Simulation summary

Formula  Symmetry  Method  Result
tetragonal BiNaK2O4  No. 82  r2SCAN meta-GGA  effective mass of electrons in the (001) plane 0.68 m_e; electron effective mass along [001] 0.63 m_e
orthorhombic HgLaCsS3  No. 63  r2SCAN+rVV10  electron effective mass along [100] 0.32 m_e; electron effective mass along [001] 0.33 m_e; effective electron mass in the b direction 0.60 m_e